Calculated properties

GGA-PBEsol run on BaPtZn (P63/mmc) finished: formation energy per atom = -0.60 eV atom⁻¹
r2SCAN meta-GGA run on CoNi3Al3 (Imm2) finished: average volume per atom = 12.0 A^3/atom